First-principles data

CaLa2Y4 (space group R-3m) by DFT (r2SCAN) -> E_form 0.04 eV per atom
Mg5Zr3 (space group P4/mmm) by DFT (r2SCAN) -> E_form 0.00 eV per atom